{"compound": "(100) ordered Ga₀.₂Al₀.₈As surface", "space_group": "I-4", "system": "18.0 Å film", "method": "HSE06", "valence band maximum below the vacuum level [eV]": 5.37}
{"compound": "sinoite (N₂OSi₂)", "system": "(110) facet, 14.1 Å film", "method": "PBE0@PBE", "calculated electronic band gap [eV]": 6.03}
{"compound": "(010) O₂Si surface", "space_group": "Cc", "system": "13.2 Å film", "method": "HSE06@PBE", "valence band maximum below the vacuum level [eV]": 7.93, "measured": "O2Si (amorphous): ionisation energy = 9.4 eV"}
{"compound": "CoNi₂Si₆", "space_group": "Immm", "system": "Fe_{Co}, 1 in 4", "method": "GGA-PBEsol", "substitutional energy [eV]": 0.09}